Within DD-PBE0 on HSE06 geometries, Y on Hf's site next to a vacancy of O in HfO2 (Pca21) (charge 0, spin 1/2, on the O site with 3 Hf at a mean 2.10 Å, about C1 symmetry, nucleus: O with 4 Hf at 2.09 to 2.33 Å, 2.2 Å from the atom with the most spin) (remark: the electron may be partly the host's own) is found to have an a_iso(¹⁷O) of -15.9 MHz, a ¹⁷O dipolar hyperfine coupling T (A∥ = a_iso + 2T) of -4.84 MHz and a spin-up minus spin-down electron count in the atom's Voronoi cell of 0.075 electrons. the reaction Al(C2H5)Cl2* → AlCl2* + C2H5* on Al-terminated Ni2Al3(10-11) was studied in r2SCAN+rVV10//rev-vdW-DF2 (remark: this method puts whole depositions too far uphill), where its reaction energy with each species adsorbed separately equals 0.32 eV.